Within r2SCAN molecular dynamics, a recoiling O atom in InGaZnO4 (layered, Ga/Zn-ordered structure, axes b < a < c, bonded to 2 Ga and 2 Zn, 182-atom cell at 0 K, kicked along [0.08 1 0.03], 40° from pointing at a bonded neighbour, on a line that passes 0.6 Å from the O atom 3.2 Å ahead, one trajectory after a recoil of 17.2 eV) (remark: may be off, as a trajectory didn't conserve energy well) is found to have a distance of the primary knock-on atom (PKA) from its initial position at 28.32 fs of 2.41 Å, a distance of the primary knock-on atom (PKA) from its initial position at 42.61 fs of 2.29 Å, a distance of the primary knock-on atom (PKA) from its initial position at 64.23 fs of 2.75 Å, a distance of the primary knock-on atom (PKA) from its initial position at 93.38 fs of 2.49 Å, a distance of the primary knock-on atom (PKA) from its initial position at 141.9 fs of 2.79 Å and a distance of the primary knock-on atom (PKA) from its initial position at 207.67 fs of 3.41 Å.